Simulation summary

Q: What does HISS give for SiO2/Si(111) interface with a nearby oxygen vacancy (2.4 Å into the amorphous SiO2 from interface 1, at a site bonded to 2 Si) (remark: one site in one model; one charge is only metastable; the carrier is trapped on other atoms nearby; its rebonding leaves an atom further out short of a bond; the same calculation in HSE06 missed its lab check)?
A: The transition level above valence band of Si (+1/0) is -0.41 eV.

Q: What does rev-vdW-DF2 give for the PH2 adsorbate on a Mo/Si-terminated (110) slab of tetragonal MoSi2?
A: The net Bader charge on the adsorbate is -0.53 e, the work function change on adsorption (one adsorbate per 1.25 nm²) is -0.16 eV and the highest harmonic wavenumber of the adsorbate is 2290 cm-1.

Task: estimate the one-shot HSE06 on r2SCAN+rVV10 orbitals and geometries result for a free-standing (010) film of 6 cation layers cut from antipolar orthorhombic (Pbca) ZrO2 (indexed on a 10.1 × 5.3 × 5.1 Å cell, with 2 × (O replaced by NH) on each face per 51 Å² cell) (remark: not checked against measurements; sensitive to the arrangement of H; the k-mesh can miss a band edge).
Answer: electron affinity (from the bulk band edge, mean of both faces) 2.91 eV

Q: What does B3LYP-D4/C-PCM give for the fourth intermediate in the aqueous cleavage of the Si-N bond of Si(OSiH3)(NH2)2-NHSiH3 (a cluster model of silicon oxynitride) by H2F3⁻ (3 further explicit waters, etchant at 1 mol/L, associative path; at this point: adduct)?
A: The Si-N distance (bond to the leaving group) is 1.929 Å.

Q: What does PBEsol on HSE06 geometries give for Ga_As-Ga_As in GaAs (charge 0, spin 1, about Cs symmetry, nucleus: Ga with 4 As at 2.45 to 2.47 Å, 6.13 Å from the atom with the most spin) (remark: the ground state is unsure; not a gapped ground state in this method; the isotropic part lacks core polarization)?
A: The isotropic ⁶⁹Ga hyperfine coupling a is 28.1 MHz and the axial ⁶⁹Ga hyperfine coupling b (A∥ = a + 2b) is 5.43 MHz.

Task: estimate the B3LYP-D4/C-PCM with no outer waters result for [Pb(C2HO4)(H2O)2]⁺ in aqueous solution (distorted seesaw, singlet, ligand bound by 2 carboxyl O, protonated at carboxyl O; ligand, in any protonation state: oxalate).
Answer: shortest bond length from Pb to the ligand's carboxyl O 2.397 Å, longest bond length from Pb to the ligand's carboxyl O 2.627 Å, shortest bond length from Pb to water 2.481 Å and longest bond length from Pb to water 2.546 Å

Q: What does TASK give for O vacancy close to the GaN(0001)/Al2SiO5 interface (5.0 Å into the amorphous Al2SiO5 from interface 1, the Ga face, (0001), of GaN against Al2SiO5, at a site bonded to 2 Al + 1 Si) (remark: one site in one model; shallow levels aren't counted; a lower structure may be missing)?
A: The stable charge with the Fermi level at the VBM of GaN is 2 e and the stable charge with the Fermi level at the CBM of GaN is 0.00 e.

Task: estimate the RPBE//rev-vdW-DF2 result for c-CH(SiH)CHCHCHCH adsorbed on HfSi(210) with Si termination (cell axes b < c < a) (remark: the same calculation in rev-vdW-DF2 missed its lab check).
Answer: formation energy (against SiH4(g), CH4(g) and H2(g)) 6.43 eV

Q: What does DFT-r2SCAN give for F interstitial in amorphous Ga-Zn-O (Ga:Zn = 1:2) (at a site where it rests at charge -1 as a fluoride ion, with F bonded to Zn at 2.00 Å, Zn at 2.15 Å, Zn at 2.24 Å, Fermi level at the conduction band minimum, against ½F2) (remark: a learned potential made the glass; not checked against measurements; one site in one model)?
A: The formation energy (charge -1) is -3.96 eV.

Task: estimate the HSE06 on r2SCAN geometries result for an In atom (neighbours O at 2.11, 2.13, 2.19 and 2.23 Å; nearest metal Ga at 3.12 Å; 2.22 Å from the defect) with the most spin in its sphere at an O vacancy with one H 3.1 Å away (charge 0; as H on metal; the missing O was bonded to 1 In, 1 Ga and 2 Zn; the metals nearest to the vacant site are Zn at 1.9 Å, In at 2.2 Å, In at 2.4 Å, Ga at 2.7 Å and Ga at 3.4 Å) in amorphous InGaZnO_x (In/Ga/Zn molar ratio 4/2/3) (remark: not checked against measurements; a learned potential made the glass; it may ionize in a larger cell; this method's Ga and In couplings were 30 to 70% too small in two measured radicals; the isotropic part lacks core polarization; this form is never the stable one in HSE06).
Answer: isotropic ¹¹⁵In hyperfine coupling 3489 MHz, principal ¹¹⁵In hyperfine value (smallest in size) 3415 MHz, principal ¹¹⁵In hyperfine value (middle in size) 3419 MHz and principal ¹¹⁵In hyperfine value (largest in size) 3633 MHz

Task: estimate the HSE06 on r2SCAN geometries result for a Ga atom (bonded to 5 O; 3.56 Å from the defect) at an O vacancy holding one H (charge -1; as H on metal; the missing O was bonded to 2 In and 1 Zn; nearest metals In at 1.8 Å, In at 1.9 Å, Zn at 2.2 Å, Ga at 2.8 Å and Ga at 3.0 Å) in non-crystalline InGaZnO4 (remark: such values missed their lab check; a learned potential made the glass; the structure isn't a minimum in HSE06; it may ionize in a larger cell; metals trap two of the electrons, and in HSE06 such forms are almost never as stable as charge +1).
Answer: quadrupole coupling C_Q of ⁷¹Ga 14.5 MHz

Q: What does PBEsol on r2SCAN+rVV10 geometries give for Y substituting for Hf at the 180° domain wall on (010) in ferroelectric orthorhombic (Pca2_1) Hf0.5Zr0.5O2 (with the tetragonal pattern kept and the polar layers in register, cations ordered in planes that alternate along c, at -1% biaxial strain across the polar axis, charge -1, defect at (0, 0, 0) of the non-polar parent's cell, one defect per 53 Å² of wall) (remark: not checked against measurements; the wall slides freely from some places; the wall is held partway through a step, so it depends on the defects' spacing; uncorrected for its images' field, which can attract the wall)?
A: The binding energy to the wall (positive if they attract) is 0.256 eV.

Task: estimate the RPBE on r2SCAN geometries result for the recoil ejection of CuH from the surface of surface obtained by adding 9.1 H atoms per nm² to bare Cu(111) (kick along the outward normal to the group CuH as a whole with ligands that it shared with its neighbours, which has 9 Cu-Cu, 1 Cu-H and 2 H-Cu bonds to the surface and whose Cu lies 0.93 Å below the highest atom, 0.66 nm² cell at 0 K) (remark: the same calculation in r2SCAN missed its lab check on differences between elements' cohesive energies).
Answer: frozen-atom removal energy (to take neutral CuH far away with every atom frozen) 3.57 eV

Task: estimate the DD-PBE0 on r2SCAN+rVV10 geometries result for anatase-type TiO2 containing 2 interstitial H and 1 Ti-site Pb for every 16 formula units (lowest arrangement found, stress-free, space group C2) (remark: not checked against measurements).
Answer: calculated band gap 2.69 eV

Q: What does rev-vdW-DF2 give for the reaction Al(N(CH3)2)2(acac)* → Al(N(CH3)2)2* + acac* on Al-terminated NiAl(100) (acac: acetylacetonate) (remark: DFT didn't follow the whole path)?
A: The Al-O distance in the transition state (breaking bond) is 2.80 Å, the magnitude of the transition state's imaginary frequency (rigid slab) is 65 cm-1, the net Bader charge on the adsorbate in the transition state is -3.09 e and the zero-point correction to the forward barrier is -0.03 eV.

Q: What does r2SCAN on HSE06 geometries give for Ti_Al-Zn_Al in AlN (charge -1, spin 1/2, about Cs symmetry, nucleus: Ti with 4 N at 1.90 to 2.10 Å, part of the defect and with the most spin)?
A: The net spin on the atom (in its Voronoi cell) is 0.854 electrons.

Task: estimate the r2SCAN with HSE06 band edges + a polaron self-interaction correction result for Sn_Sb in Al8SbAs7 (F-43m, #216) (an ordered alloy) (remark: may be too deep; this method missed its lab check).
Answer: transition level above valence band (0/-1) 0.81 eV and transition level below conduction band (0/-1) 0.84 eV

Q: What does harmonic transition-state theory on rev-vdW-DF2 give for loss of the acetylacetonate ligand from Rh(acac)(CO)2* to give Rh(CO)2* + acac* on Rh(211) bearing 5.6 preadsorbed Al per nm² (1.78 nm² cell, acac: acetylacetonate) (remark: this method missed its lab check on clean surfaces' barriers; it may split as it lands; the barrier may be too high, as the path starts above the reactants' lowest state; may be too fast, as any rise to the separated fragments isn't counted; further bonds break past the saddle)?
A: The log10 of the forward rate constant in s⁻¹ (200 °C) is -4.2, the log10 of the forward rate constant in s⁻¹ (300 °C) is -0.9 and the log10 of the forward rate constant in s⁻¹ (400 °C) is 1.4.

Task: estimate the r2SCAN+rVV10 on rescaled PBEsol geometries result for decohesion at a (0001) layer of bismuth atoms substituting for cobalt in Co (P63/mmc, #194) (4.78 Bi per nm² or 1 per 4 primitive cells of the plane, neutral cell, cut between atomic planes 1.98 Å apart) (remark: the same calculation in PBEsol missed its lab check).
Answer: change in the relaxed work of separation per Bi atom (its segregation energy from the crystal to the new surface, negative if it embrittles) -4.19 eV and relative change in the relaxed work of separation (from the pure crystal's) -62.7 %

Task: estimate the DFT-HSE06 result for C_B-O_N in c-BN (charge +1, spin 1/2, about C3v symmetry).
Answer: net spin on all the B atoms 0.14 electrons, net spin on all the C atoms 0.69 electrons, net spin on all the N atoms 0.09 electrons and net spin on all the O atoms 0.08 electrons

Q: What does r2SCAN on HSE06 geometries give for Al_Y-Ge_Y in cubic Y2O3 (charge 0, spin 1/2, on the Y site with 6 O at a mean 2.28 Å and the Y site with 6 O at a mean 2.28 Å, about C1 symmetry, nucleus: O with 3 Y at 2.17 to 2.25 Å, 2.58 Å from the atom with the most spin) (remark: this charge is never the stable one; in a test radical the isotropic part was over 25% off the all-electron value)?
A: The isotropic ¹⁷O hyperfine coupling a is -45.3 MHz and the axial ¹⁷O hyperfine coupling b (A∥ = a + 2b) is -10.3 MHz.

Task: estimate the PBEsol on HSE06 geometries result for Ga_In-N_O in cubic In2O3 (charge +3, spin 1, on the In site with 6 O at a mean 2.19 Å, about C1 symmetry) (remark: the ground state is unsure).
Answer: net spin on all the Ga atoms 0.05 electrons, net spin on all the In atoms 0.05 electrons, net spin on all the N atoms 1.06 electrons and net spin on all the O atoms 0.83 electrons

Task: estimate the DFT-HSE06 result for Sr on Hf's site next to a vacancy of O in monoclinic HfO2 (P21/c) (on the O site with 3 Hf neighbours at a mean 2.08 Å, net spin 0 μB at charge +2 and 1 μB at charge +1, in a metastable form at charge +1) (remark: one charge is never the lowest (negative U); such energies were too low in their lab check).
Answer: vertical emission energy if radiative (electron capture at charge +2) 0.60 eV and vertical photoionization energy (electron release from charge +1) 3.17 eV

Q: What does harmonic transition-state theory on r2SCAN+rVV10//rev-vdW-DF2 give for Si3H8(ad) → SiH3SiH2SiH2(ad) + H(ad) on RuSi(110) (CsCl prototype, Ru/Si-terminated) with TMM precoverage 2.1 nm⁻² (0.97 nm² cell, tmm: trimethylenemethane) (remark: the same calculation in rev-vdW-DF2 missed its lab check on clean surfaces' barriers; the surface itself rearranges; an adsorbate has partly split)?
A: The log10 of the backward rate constant in s⁻¹ (300 °C, per site at unit coverages) is -0.2.